In₃GaAsSb₃ (R3m), Si_In defect (next to 3 As and 1 Sb), substituted fraction x = 1/12
functional: DFT (r2SCAN)
a-axis length: 4.484 angstrom
unit cell dimension c: 43.61 angstrom
average distance from the dopant site to its 4 nearest neighbors: 2.545 angstrom
relative variation of the volume per atom: -0.962 %

PtNi3Ge2 (P4mm)
functional: DFT (r2SCAN)
a-axis length: 3.575 angstrom
unit cell dimension c: 6.074 angstrom

NaCl-type YSe, S_Se defect, substituted fraction x = 1/27
functional: DFT (r2SCAN)
a-axis length: 5.752 angstrom
average distance from the dopant site to its 6 nearest neighbors: 2.743 angstrom
relative variation of the volume per atom: -0.374 %

Co₂HfSi₂ (I4/mmm), Mn_Co defect, substituted fraction x = 1/10
functional: DFT (r2SCAN)
a-axis length: 3.727 angstrom
unit cell dimension c: 9.474 angstrom
average distance from the dopant site to its 4 nearest neighbors: 2.218 angstrom
relative variation of the volume per atom: 0.708 %

ScHfMn4 (F-43m), V substituting for Mn, 1 in 16
functional: DFT (PBEsol)
a-axis length: 6.882 angstrom
average distance from the dopant site to its 6 nearest neighbors: 2.445 angstrom
relative variation of the volume per atom: 0.911 %

Y₅Ni₂Te (Fmmm), Se_Te defect, substituted fraction x = 1/4
functional: DFT (PBEsol)
a-axis length: 10.67 angstrom
lattice parameter b: 10.68 angstrom
unit cell dimension c: 13.07 angstrom
average distance from the dopant site to its 10 nearest neighbors: 3.192 angstrom
relative variation of the volume per atom: -1.169 %

InGaAs2 (Pmm2), S substituting for As (next to 3 Ga and 1 In), 1 in 12
functional: DFT (r2SCAN)
a-axis length: 4.186 angstrom
lattice parameter b: 12.57 angstrom
unit cell dimension c: 5.855 angstrom
average distance from the dopant site to its 4 nearest neighbors: 2.537 angstrom
relative variation of the volume per atom: 0.670 %

sulphotsumoite (Bi₃Te₂S), Au_Bi defect (next to 3 S), substituted fraction x = 1/18
functional: r²SCAN+rVV10
a-axis length: 4.255 angstrom
unit cell dimension c: 24.16 angstrom
average distance from the dopant site to its 3 nearest neighbors: 2.472 angstrom
relative variation of the volume per atom: -1.613 %

V₂W₃N₅ (P6̄m2)
functional: DFT (r2SCAN)
a-axis length: 2.812 angstrom
unit cell dimension c: 13.94 angstrom

Mn₄Ir₇Ge₆ (Im3̄m), Cu_Ir defect (6-fold site), substituted fraction x = 1/14
functional: DFT (r2SCAN)
remark: not the ground state
a-axis length: 8.034 angstrom
average distance from the dopant site to its 6 nearest neighbors: 2.467 angstrom
relative variation of the volume per atom: -0.144 %

BaMgBiH (P3m1)
functional: hybrid DFT (HSE06)
a-axis length: 4.823 angstrom
unit cell dimension c: 5.303 angstrom
mass density: 5.776 g/cc
nearest-neighbor distance averaged over all atoms: 2.367 angstrom
smallest interatomic separation: 1.904 angstrom

Sr₂Ga₂Ge (C2/m)
functional: DFT (r2SCAN)
a-axis length: 12.09 angstrom
lattice parameter b: 4.240 angstrom
unit cell dimension c: 11.48 angstrom

CaMgSb₂ (Pmmn)
functional: DFT (r2SCAN)
a-axis length: 4.407 angstrom
lattice parameter b: 4.410 angstrom
unit cell dimension c: 11.45 angstrom
mass density: 4.596 g/cc
nearest-neighbor distance averaged over all atoms: 3.043 angstrom
smallest interatomic separation: 2.869 angstrom

HfSn3S4Se4 (P3m1)
functional: r²SCAN+D3(BJ)
a-axis length: 3.727 angstrom
unit cell dimension c: 24.45 angstrom

W3MoGe2Si6 (Pm)
functional: DFT (r2SCAN)
a-axis length: 4.564 angstrom
lattice parameter b: 4.584 angstrom
unit cell dimension c: 7.933 angstrom

Sr₂PtI, (010)-oriented slab, thickness t ≈ 9 Å (ordered-cell indices)
functional: DFT (PBEsol)
a-axis length: 6.248 angstrom
lattice parameter b: 9.170 angstrom
nearest-neighbor distance averaged over all atoms: 3.012 angstrom
vertical distance between the top and bottom atoms: 6.971 angstrom